compound & symmetry & system & method & calculated bandgap [eV] \\
\hline
Sr2Pt4AgSb3 & P-4m2 & -4.5% uniaxial strain along [001], other dimensions held & GGA-PBEsol & 0.0 \\